DFT results

crystal	case	theory	remark	isotropic part of the nitrogen-14 hyperfine tensor [MHz]	¹⁴N anisotropic hyperfine constant b (A∥ = a + 2b) [MHz]	quadrupolar coupling constant CQ for nitrogen-14 [MHz]	EFG asymmetry parameter η	net spin within the atom's Voronoi cell [electrons]	net s-electron spin within the atom's projector augmented-wave sphere [electrons]
beta-silicon nitride	phosphorus–phosphorus defect pair (P_{Si}–P_{Si}), charge +1, spin 1/2, about C1 symmetry, nucleus: N with 2 P at 1.58 to 2.08 Å and 1 Si at 1.73 Å, 2.08 Å from the atom with the most spin	DFT-HSE06	this charge is never the stable one	130	8.41	-2.78	0.44	0.211	0.042
sinoite (disilicon dinitride oxide)	oxygen–vacancy defect pair (O_{N}–V_{Si}), charge 0, spin 1/2, about C1 symmetry, nucleus: N with 1 N at 1.39 Å and 2 Si at 1.85 to 1.93 Å, with the most spin	DFT-HSE06	-	27.2	29.1	3.78	0.74	0.545	0.016
alpha-gallium nitride	germanium incorporated on the nitrogen sublattice (Ge_{N}), charge 0, spin 1/2, about C1 symmetry, nucleus: N with 4 Ga at 1.93 to 1.97 Å, 3.27 Å from the atom with the most spin	DFT-HSE06	-	12.5	3.75	0.38	0.01	0.072	0.005
wurtzite aluminum nitride	hydrogen–nitrogen defect pair (H_{i}–N_{i}), charge -1, spin 1/2, about Cs symmetry, nucleus: N with 1 H at 1.01 Å and 3 Al at 1.78 to 1.95 Å, part of the defect, 2.0 Å from the atom with the most spin	DFT-HSE06	this charge is never the stable one	109	8.95	3.64	0.31	0.174	0.036